Q: What does r2SCAN ΔSCF on r2SCAN+rVV10 geometries give for a surface Al atom (bonded to 3 O, and to F of the adsorbate; 1.7 Å below the adsorbate-free surface's top heavy atom) beside reacted HF (split into F (on Al) and H2O (with OH from the slab, with no bond to the surface)) on OH-terminated α-Al2O3(0001) with terminal and bridging OH densities of 5.1 and 5.1 nm⁻², respectively (adsorbed at a surface density of 0.73 × 10¹⁴ per cm²) (remark: its lab check passed, but had no case like this; other products may be lower)?
A: The core-level Al 2p3/2 binding-energy shift (relative to the substrate's own line) is 0.16 eV, the initial-state part of the Al 2p3/2 shift (relative to the substrate's own line) is -0.40 eV and the final-state (screening) part of the Al 2p3/2 shift (relative to the substrate's own line) is 0.56 eV.